DFT results

compound, space group, system, functional, result
VNi₂Al₃, "P4/mmm, #123", -, DFT-PBEsol, electronic DOS in a window of about ±0.4 eV centered on the Fermi energy 0.517 states/eV per atom
Li₂GeSe₃, "Imm2, #44", -, DFT-PBEsol, formation energy from the elements -0.75 eV per atom
Hf₂PtPd, "Cmmm, #65", on the lattice of Ti2PtPd, LDA (VWN), electronic DOS in a window of about ±0.2 eV centered on the Fermi energy 0.705 states/eV per atom; average band velocity magnitude at EF 5.985 10⁵ m/s
Ba₂TlTaO₆, "Fm3̄m, #225", -, DFT (r2SCAN), calculated smallest valence-to-conduction band gap at the same k-point 3.049 eV
Be₂Si₂PBi₃, "C2, #5", -, PET-OMat-S (machine-learned potential), volume per atom 24.7 A^3/atom
Na2ThBr3Cl3, P31m, -, PET-OMat-S+D3(BJ) (machine-learned potential), bulk modulus B0 12 GPa
Hg₂Zn₂Se₃Te, "Cm, #8", +1.2% biaxial strain in the (001) plane, hybrid DFT (HSE06), calculated VBM–CBM gap 0.70 eV
magnesium boronitride (Mg₃BN₃), "P4/mmm, #123", started as Pmmm, DFT (r2SCAN), formation energy from the elements -0.99 eV per atom
YScPdCu, "F4̄3m, #216", -, MS1, formation energy from the elements -0.60 eV per atom
Hf3Se4Te2, C2/m, -4.5% biaxial strain in the (100) plane, HSE06+D3(BJ), calculated VBM–CBM gap 0.00 eV
La₂TeSeH₂, "P6̄m2, #187", -, DFT-PBEsol, θD from the mean sound velocity 329.8 K
Al5PAs4, I-4m2, -, hybrid DFT (HSE06), calculated VBM–CBM gap 2.11 eV
Ga₃Al₂N₄P, "Cm, #8", "+2% biaxial strain in the (010) plane, other dimensions held", hybrid DFT (HSE06), calculated VBM–CBM gap 0.88 eV
CuC2N2Se2, P-1, on the lattice of CuC2N2S2, HISS, largest local magnetic moment (spin contribution) 0.622 μB
MnCoNi₄, "Pmm2, #25", -, DFT (r2SCAN), volume per atom 11.1 A^3/atom
Hf3Se5Te, P3m1, -, r2SCAN+D3(BJ), wavenumber of the lowest-lying optical phonon at the Brillouin zone centre (negative if imaginary) 17.19 cm⁻¹